DFT results

Task: estimate the rev-vdW-DF2 result for FeGaI$_{6}$ (Cm).
Answer: calculated E$_{g}$ 0.34 eV

Task: estimate the PBEsol result for HfPdCu (I4mm) (-1% biaxial strain in the (110) plane).
Answer: calculated E$_{g}$ 0.00 eV

Task: estimate the r2SCAN result for K$_{2}$Ga$_{2}$As$_{3}$ (P2$_{1}$/c) (+0.75% uniaxial strain along [100]).
Answer: calculated E$_{g}$ 1.58 eV

Task: estimate the GW (G0W0@r2SCAN) result for ZnMgSe2 (P1).
Answer: calculated E$_{g}$ 3.29 eV

Q: What does DD-RSH-CAM give for CO$_{2}$ phase I?
A: The calculated E$_{g}$ is 12.69 eV.

Q: What does HSE12s give for Lu$_{4}$Co$_{2}$Sn$_{5}$ (C2/m)?
A: The calculated E$_{g}$ is 0.00 eV.

Task: estimate the RS-DDH result for ordered KTa$_{0.5}$Nb$_{0.5}$O$_{3}$ (R3m).
Answer: calculated E$_{g}$ 3.97 eV
As measured, KTa0.5Nb0.5O3 (alloy) has a band gap of 3.6 eV.

Q: What does HSE06+D3(BJ) give for Hf2 S5 Se3 Ta2 (P3m1)?
A: The calculated E$_{g}$ is 0.00 eV.

Q: What does HSEsol give for TiMoCo$_{5}$Pt (Pmm2)?
A: The calculated E$_{g}$ is 0.00 eV.

Task: estimate the evGW0@r2SCAN result for β-SbO$_{2}$.
Answer: calculated E$_{g}$ 4.13 eV
Experimentally, SbO2 (phase not stated) has an optical gap of 2.95 eV (UV spectroscopy).

Task: estimate the rSCAN result for In$_{4}$GaScSb$_{6}$ (Pmm2).
Answer: calculated E$_{g}$ 0.47 eV

Q: What does MGGAC give for GeBiTe$_{3}$ (R-3)?
A: The calculated E$_{g}$ is 1.26 eV.

Q: What does LDA give for Ta$_{2}$NbSiC$_{4}$ (P3m1)?
A: The calculated E$_{g}$ is 0.00 eV.

Task: estimate the WC result for YNi3 (R-3m).
Answer: calculated E$_{g}$ 0.00 eV

Q: What does LC-ωPBE give for ordered Sn$_{0.5}$Ge$_{0.5}$Te (R-3m)?
A: The calculated E$_{g}$ is 4.07 eV.

Task: estimate the SG4 result for Ti$_{2}$Ni$_{3}$ (Cmcm) (+3% uniaxial strain along [100]).
Answer: calculated E$_{g}$ 0.00 eV